First-principles data

CrAu5 (space group No. 65), -3.6% strain along [010], no Poisson relaxation by TM -> magnetic moment 0.69 μB/atom
MoNi3Cu4 (space group No. 115) by r2SCAN meta-GGA -> density of states within about 0.2 eV of the Fermi level 0.741 states/eV per atom, spin polarisation near the Fermi level 38.10 %, largest spin moment on one atom 0.744 μB